formula & system & theory & remark & energy change on segregation from the lowest-energy site in bulk Cu (negative if energetically favourable) [eV] \\
\hline
H diffusion along the Σ5(310)[001] STGB in fcc Cu & - & RPBE & the same calculation in r2SCAN missed its lab check & -0.19 \\
Cl diffusion along the coincidence interface of Cu(111) with N-terminated wurtzite AlN(000-1) & matched at 13:9 surface cells, rotated by 13.9°, AlN strained by -2.2% and -2.2% & DFT (PBEsol) & the same calculation in r2SCAN missed its lab check; an idealized interface; the cell's two interfaces act on each other across the thin layer & -1.59 \\
Sn interface diffusion at the Cu(111) ∥ α-Al₂O₃(0001) CSL interface (Al-terminated) & matched at 13:4 surface cells, rotated by 13.9°, Al2O3 strained by -4.2% and -4.2% & DFT (PBEsol) & the same calculation in r2SCAN missed its lab check; an idealized interface; metastable, as the host can rebuild around the defect; the cell's two interfaces act on each other across the thin layer & -1.00 \\
Co diffusion along the coincidence interface of Cu(111) with Si-terminated 3C-SiC(111) & matched at 13:9 surface cells, rotated by 13.9°, SiC strained by -1.4% and -1.4% & DFT (r2SCAN) & this method missed its lab check; an idealized interface & -0.26 \\